GGA-PBEsol predicts that Pb5ZnSe6 in C2/m, no. 12 (remark: doubtful) has a hole mass (harmonic mean over directions) of 0.266 m_e. GGA-PBEsol predicts that AgK2SbO4 in I-4, no. 82 (+2% biaxial strain in (001), no Poisson relaxation) has an energy relative to the unstrained cell of 4.726 meV/atom and a mean in-plane stress, positive in tension of 1.996 GPa. HSE gives Pt3GeSi2 in C222, no. 21 (using the Pt3PdSi2 cell parameters) a computed band gap of 0.00 eV. EAM (force field) predicts that 4H-elemental silver in P6_3/mmc, no. 194 (+2% biaxial strain in (0001), no Poisson relaxation) has an energy relative to the unstrained cell of 9.636 meV/atom and a mean in-plane stress, positive in tension of 4.255 GPa. HSE predicts that AlIn4PSb4 in I-4m2, no. 119 has a computed band gap of 0.60 eV. MS-B86bl gives PdK2S2 in Cmc2_1, no. 36 an energy of formation of -0.88 eV per atom. GGA-PBEsol predicts that AlGaSc3N5 in R3m, no. 160 has a lowest optical phonon at the zone centre (negative if imaginary) of 60.36 cm⁻¹, a mean electronic relative permittivity of 6.435, a long-wavelength refractive index (mean over directions) of 2.537 and a birefringence (extraordinary less ordinary index) of -0.058. GGA-PBEsol predicts that Al2ScYN4 in C2/m, no. 12 (ε_biax = +1.2% in the (010) plane) has an energy relative to the unstrained cell of 3.895 meV/atom and a mean in-plane stress, positive in tension of 4.798 GPa. r²SCAN gives Hf5Se in C2/m (remark: without LO-TO splitting) a top optical phonon of 165 cm⁻¹. GGA-PBEsol predicts that Al5NP3As in Imm2, no. 44 (remark: without LO-TO splitting) has a top optical phonon of 509 cm⁻¹. r²SCAN gives D03 GaFe3 in Fm-3m, no. 225 a net moment of 1.92 μB per atom. GGA-PBEsol gives Mg2GeTe4 in I-42m, no. 121 (remark: doubtful) a mean electronic relative permittivity of 7.652 and a long-wavelength refractive index (mean over directions) of 2.766. GGA-PBEsol gives CuTlGeS4 in I-4 a volume of 22.4 Å³ per atom. HSE gives BaNaAs in P4/nmm, no. 129 a computed smallest direct gap of 1.205 eV. PET-OMAD-S+D3(BJ) (machine-learned potential) predicts that Al3Ga2InAs6 in P3m1, no. 156 (ε_biax = +1.5% in the (0001) plane) has a volume of 23.5 Å³ per atom. GGA-PBEsol gives In2Al2AsBi3 in R3m, no. 160 (using the In2Al2AsSb3 cell parameters) a density of states within about 0.2 eV of the Fermi level of 0.052 states/eV per atom.